Computed values

Crystal  Case  Theory  Minimum Sb–Sb distance within the cluster [angstrom]  Nearest-neighbor distance to a surface Rh atom [angstrom]  Total Bader charge of the cluster [e]  Hirshfeld net spin population N↑ − N↓ of the cluster [μ_B]  Cluster adhesion energy referenced to the unrelaxed gas-phase cluster in its supported shape (positive means bound) [eV]
Sb ad-cluster of 5 atoms on Rh(111)  minimum-energy surface-parallel geometry  DFT (PBEsol)  3.18  2.53  1.98  0.0  18.65